r2SCAN meta-GGA predicts that Co7CuNb4 (P2/m, #10) (remark: doubtful: it includes the strain energy of another functional's geometry) has a heat of formation of 0.03 eV per atom.

DFT (PBEsol) gives SiSn3 (P3m1, #156) a heat of formation of 0.12 eV per atom.

r2SCAN+rVV10 predicts that SnTe4W (P3m1, #156) has a heat of formation of 0.09 eV per atom.

DFT-LDA gives As2GaIn (P3m1, #156) a heat of formation of -0.23 eV per atom.

DFT (PBEsol) predicts that Al2LaO6Sc (P4/mmm, #123) (remark: doubtful: it includes the strain energy of another functional's geometry) has a heat of formation of -3.20 eV per atom.

MACE-MPA-0 (machine-learned potential) predicts that a sheet of TiSnS2Se2 has a heat of formation of -0.73 eV per atom.

SevenNet-l3i5 (machine-learned potential) predicts that Rb2O6BrCl (Cm) has a heat of formation of -0.70 eV per atom.

PET-OMAD-S+D3(BJ) (machine-learned potential) gives MgHfS3 (P4mm) a heat of formation of -1.25 eV per atom.